Simulation summary

Crystal, Case, Method, Remark, Energy difference ΔE relative to the bulk tetragonal rutile (P42/mnm) phase [meV per cation], ΔE_bulk of the parent crystal vs. rutile (P42/mnm) [meV per cation]
free-standing brookite TiO2 nanosheet with (111) faces and 6 cation layers, "indices defined for lattice constants 9.2, 5.4, 5.1 Å, nothing adsorbed", PBEsol on r²SCAN+rVV10 geometries, not checked against measurements; these methods wrongly put other TiO2 phases below rutile, 129.3, -41.9